DFT results

Within HISS, near-interface trivalent germanium (two Ge back bonds, one O back bond), Al2O3 on Ge(001) (distance from interface 2 0.2 Å, within Ge, underside (001) face adjoining Al2O3) (remark: one site in one model; shallow levels aren't counted) is found to have a stable charge with the Fermi level at the VBM of Ge of 1 e and a stable charge with the Fermi level at the CBM of Ge of -1 e. a near-interface Ge dangling bond with two O and one Ge back-bonds at GeO2 on Ge(001) (model 2) (d_int = 1.2 Å (in a-GeO2, from interface #1)) was studied in DFT-HSE06 (remark: one site in one model; shallow levels aren't counted), where its stable charge with the Fermi level at the VBM of Ge equals 1 e and its stable charge with the Fermi level at the CBM of Ge equals -1 e.